DFT results

low-density amorphous InGaZnO4 (5.24 g/cm³), In atom (with a share of the trapped electrons; neighbours O at 2.08, 2.21 and 2.25 Å; nearest metal Zn at 2.66 Å; 2.96 Å from the defect) at interstitial H (charge -1; as a hydroxyl; nearest metals Ga at 2.5 Å, In at 2.6 Å, In at 2.9 Å, Ga at 2.9 Å and In at 3.0 Å) by DFT-r2SCAN (remark: not checked against measurements; a learned potential made the glass; metals trap two of the electrons, and in HSE06 such forms are almost never as stable as charge +1; includes a lasting rearrangement of the glass; without the cell's charged background, about 0.2 eV higher per unit of positive charge; with the core hole its sign may differ) -> initial-state In 1s core-level binding energy shift relative to the In average in the defect-free film 0.37 eV, initial-state indium 1s core-electron binding energy minus that of the same atom without the defect 0.03 eV